Within PBEsol, interstitial F at the Al₃Sc(111)/N-terminated TiN(111) coincidence interface (one solute per 0.87 nm² of interface, lattice-matched at 1:4 surface cells with a 0° twist, mismatch strain of -3.4% and -3.4% taken up by TiN) (remark: the same calculation in r2SCAN missed its lab check; an idealized interface, with no sites tried inside the TiN; the fracture surfaces are metastable; the conductor would break within itself first) is found to have a Rice-Wang change in cleavage work per impurity atom (negative when embrittling), impurity left on the Al₃Sc side of the cleaved interface of -1.46 eV.
Within ωB97X-D3(BJ), gaseous Nb(NtBu)Br3⁺ (doublet, cation of: tribromo(tert-butylimido)niobium) is found to have a zero-point vibrational energy (ZPVE) of 3.505 eV.
Within r2SCAN, V_O in a-In-Ga-Zn-O (In:Ga:Zn = 3:2:1) (model 6 (174 atoms/cell)) (remark: a learned potential made the glass; not checked against measurements; the RPA puts such levels lower in energy) is found to have a +2/0 transition level depth below the conduction band edge, from the global-minimum site of each charge state of -0.51 eV.
Within r2SCAN+rVV10 with HSE06 band edges, nitrogen substituting for selenium in gamma-InSe [R3m, no. 160] (site 3a, first coordination shell 3 × In, average site–In distance 2.65 Å) (remark: this method missed its lab check) is found to have a most positive stable charge state of 0.00 e and a q_min (lowest stable charge state) of -1 e.